Simulation summary

Q: What does RPBE on r2SCAN geometries give for Rh-for-Ti substitution in amorphous TiSi (averaged over sites) (remark: not checked against measurements; a learned potential made the glass; some hops don't start from their lowest state; sites were chosen for an easy hop of the host's atom)?
A: The migration barrier into a neighboring Ti vacancy is 0.69 eV.